Calculations on a neutral Si atom on Ge's site in H-covered Ge(110) (1.36 nm² cell) with rev-vdW-DF2//r²SCAN+rVV10 (remark: r2SCAN+rVV10 missed its lab check) yield a segregation energy from the sixth atomic layer to the top atomic layer (negative if favourable) of -0.16 eV, a segregation energy from the sixth atomic layer to the second atomic layer (negative if favourable) of -0.01 eV, a segregation energy from the sixth atomic layer to the third atomic layer (negative if favourable) of -0.01 eV and a segregation energy from the sixth atomic layer to the fourth atomic layer (negative if favourable) of 0.00 eV.